First-principles data

LaScGe [I4/mmm], along: 0 0 1 by r2SCAN → peak tensile stress σ_max of the ideal crystal 5.6 GPa, elongation at peak tensile stress 12 %